DFT results

compound  case  theory  remark  result
a-InGaO (In:Ga = 2:1)  O atom (bonded to 3 In and 1 Ga; 3.76 Å from the defect) at an O vacancy (charge 0; the missing O was bonded to 4 In; nearest metals In at 1.6 Å, In at 2.2 Å, In at 2.2 Å, In at 2.6 Å and In at 3.6 Å)  LAK on r²SCAN geometries  such values missed their lab check; a learned potential made the glass; the sign means little, as η is near 1  C_Q (e²qQ/h) of ¹⁷O -1.34 MHz
a-GaZnO (Ga:Zn = 2:1)  O atom (bonded to 1 Ga and 2 Zn at 1.80 to 1.97 Å), quenched sample no. 3, free of defects  HSE06 on r²SCAN geometries  such values missed their lab check; a learned potential made the glass  C_Q (e²qQ/h) of ¹⁷O 5.89 MHz
amorphous InGaZnO$_{4}$ quenched at 3 K/ps  O atom (bonded to 3 In and 1 Ga; 2.75 Å from the defect) at an O vacancy (charge +2; the missing O was bonded to 3 Ga; nearest metals Ga at 1.6 Å, Ga at 2.1 Å, Ga at 2.7 Å, Ga at 2.7 Å and In at 3.2 Å)  HSE06 on r²SCAN geometries  such values missed their lab check; a learned potential made the glass; includes a lasting rearrangement of the glass  C_Q (e²qQ/h) of ¹⁷O 2.99 MHz
a-InGaO (In:Ga = 1:2)  O atom (neighbours Ga at 1.88 Å (which has 4 O), Ga at 1.93 Å (4 O), In at 2.15 Å (5 O); 2.35 Å from the defect) at interstitial H (charge -1; as H on metal; nearest metals Ga at 1.6 Å, Ga at 1.8 Å, Ga at 2.9 Å, Ga at 3.1 Å and In at 3.2 Å)  r2SCAN meta-GGA  such values missed their lab check; a learned potential made the glass; usually not the lowest form at this charge; includes a lasting rearrangement of the glass  C_Q (e²qQ/h) of ¹⁷O 4.04 MHz; quadrupolar asymmetry parameter η$_{Q}$ 0.46
a-GaZnO (Ga:Zn = 5:1)  O atom (bonded to 2 Ga and 1 Zn; 3.23 Å from the defect) at an O vacancy holding two H (charge +2; as one H on metal and a hydroxyl; the missing O was bonded to 3 Ga; nearest metals Ga at 1.8 Å, Ga at 2.0 Å, Ga at 2.2 Å, Ga at 3.1 Å and Zn at 3.6 Å)  r2SCAN meta-GGA  such values missed their lab check; a learned potential made the glass  C_Q (e²qQ/h) of ¹⁷O 4.34 MHz; quadrupolar asymmetry parameter η$_{Q}$ 0.82
a-InZnO (In:Zn = 1:2)  O atom (bonded to 4 Zn; 2.68 Å from the defect) at an O vacancy holding one H (charge +1; as H on metal; the missing O was bonded to 1 In and 3 Zn; nearest metals Zn at 1.7 Å, In at 1.9 Å, Zn at 2.2 Å, Zn at 2.7 Å and In at 3.3 Å)  HSE06 on r²SCAN geometries  such values missed their lab check; a learned potential made the glass  C_Q (e²qQ/h) of ¹⁷O 1.91 MHz
amorphous In-Ga oxide (In:Ga = 1:5)  O atom (bonded to 3 Ga; 2.60 Å from the defect) at an O vacancy with two H 4.2 and 7.2 Å away (charge +2; as one H on metal and a hydroxyl; the missing O was bonded to 3 Ga; the metals nearest to the vacant site are Ga at 1.9 Å, Ga at 2.2 Å, Ga at 2.3 Å, Ga at 3.0 Å and Ga at 3.0 Å)  LAK on r²SCAN geometries  such values missed their lab check; a learned potential made the glass  C_Q (e²qQ/h) of ¹⁷O 5.69 MHz
amorphous 1:3:2 indium-gallium-zinc oxide  O atom (bonded to 1 Ga and 3 Zn; 2.96 Å from the defect) at interstitial H (charge +1; as a hydroxyl; nearest metals Ga at 2.3 Å, Ga at 2.4 Å, Zn at 2.5 Å, Zn at 2.9 Å and Ga at 3.1 Å)  HSE06 on r²SCAN geometries  such values missed their lab check; a learned potential made the glass; includes a lasting rearrangement of the glass  C_Q (e²qQ/h) of ¹⁷O 1.88 MHz